When the reaction HfCp(OMe)3 → Hf(OMe)3* + C5H5* (HfCp(OMe)3 = (cyclopentadienyl)trimethoxohafnium) at a full inhibitor layer of butanethiol (bound by BuSH → C4H9S* + ½ H2; 6.1 per nm²) on clean (111) facet of Cu (at a gas pressure of 10 Pa, in a 1.48 nm² simulation cell) is calculated with transition-state theory on rev-vdW-DF2//r²SCAN+rVV10 (remark: not checked against measurements; a structure isn't fully relaxed; a surface atom is drawn up, over an unknown barrier; from a constrained structure, not a true saddle; its electronic state is in doubt; the final products' energy is unknown; with estimated vibrations), the log₁₀ of the net reaction rate per surface site (s⁻¹) at 150 °C, side reactions ignored is -48.7, the log₁₀ of the net reaction rate per surface site (s⁻¹) at 250 °C, side reactions ignored is -40.1 and the log₁₀ of the net reaction rate per surface site (s⁻¹) at 350 °C, side reactions ignored is -34.2. When the reaction Ru(EtCp)2 → C14H17Ru* + H* (by C-H scission; Ru(EtCp)2 = bis(ethylcyclopentadienyl)ruthenium) at a full inhibitor layer of butyl(dimethylamino)dimethylsilane (bound by SiMe2(nBu)(NMe2) → SiC8H20N* + ½ H2; 1.9 per nm²), less one molecule per cell, on clean (0001) facet of Ru (surface cell area 1.57 nm²) is calculated with r²SCAN+rVV10 (remark: an unconfirmed saddle; the inhibitors move aside, over an unknown barrier), the transition-state C–H distance (reacting atoms) is 1.40 Å, the transition-state H–Ru distance (reacting atoms) is 1.67 Å and the transition-state C–Ru distance (reacting atoms) is 2.17 Å. When pentakis(dimethylamido)tantalum adsorbed on a full inhibitor layer of butanethiol (bound by BuSH → C4H9S* + ½ H2; 6.1 per nm²) on clean (110) facet of W (at a gas pressure of 10 Pa, in a 1.48 nm² simulation cell) is calculated with transition-state theory on optB88-vdW//r²SCAN+rVV10 (remark: not checked against measurements; with estimated vibrations), the log10 θeq of the intact molecule at 250 °C, neglecting reactions is -9.5. When MoO2Cl2 adsorbed on aminated (001) surface of monoclinic HfO2 with bridging NH2 and OH densities of 3.8 and 3.8 nm⁻², respectively (surface cell area 1.06 nm²) is calculated with r²SCAN+rVV10 (remark: the slab has a lower form), the Δμ per cell on adsorption (positive for positive end outward) is -0.71 e Å, the ΔE_ZPE of adsorption is 0.04 eV and the ΔS_ads^harm at 250 °C, 1 bar is -191 J/(mol K). We ran transition-state theory on r²SCAN+rVV10 on (1-ethyl-1,4-cyclohexadiene)(ethylbenzene)ruthenium adsorbed on a full inhibitor layer of trimethoxy(propyl)silane (bound by Si(nPr)(OMe)3 + H* → SiC5H13O2* + CH4O; 2.8 per nm²) on amorphous SiO2 with 4.1×10¹⁴ OH/cm² (surface cell area 1.45 nm²) (remark: not checked against measurements; one patch of a glass that a learned potential made; the slab has a lower form; with estimated vibrations) and found that its decadic logarithm of the molecular desorption rate constant in s⁻¹ at 150 °C is 11.9. We ran transition-state theory on rev-vdW-DF2//r²SCAN+rVV10 on the reaction Ru(EtCp)(NC4H4) → C11H12NRu* + H* (by C-H scission, on the surface's metal atoms; Ru(EtCp)(NC4H4) = (ethylcyclopentadienyl)(pyrrolyl)ruthenium) at a full inhibitor layer of acetic acid (bound by AcOH → C2H3O2* + ½ H2; 5.6 per nm²), less one molecule per cell, on bare TiN(100) surface (at a gas pressure of 10 Pa, in a 1.78 nm² simulation cell) (remark: not checked against measurements; assumes that the H is carried off; from a constrained structure, not a true saddle; its electronic state is in doubt; other bonds change too; with estimated vibrations) and found that its log₁₀ of the net reaction rate per surface site (s⁻¹) at 150 °C, side reactions ignored is -8.2, its log₁₀ of the net reaction rate per surface site (s⁻¹) at 250 °C, side reactions ignored is -6.6 and its log₁₀ of the net reaction rate per surface site (s⁻¹) at 350 °C, side reactions ignored is -5.7.